Computed values

YMn4Ga4Al4 (I4/mmm) / r²SCAN / K_0 82 GPa
Mn4NbW (P-3m1) / r²SCAN / K_0 122 GPa
PdSZr3 (Cmcm) / r²SCAN / K_0 135 GPa
P3Pt7ScY2 (I-4m2) / r²SCAN / K_0 178 GPa
HfIr2LaSc (I-4m2) / r²SCAN / K_0 123 GPa
Ir2MnW (P4/mmm) / r²SCAN / K_0 282 GPa
Co2InIr2Ti2Zn (P-4m2) / r²SCAN / K_0 191 GPa
F4MnSn (P-1) / r²SCAN+U / K_0 25 GPa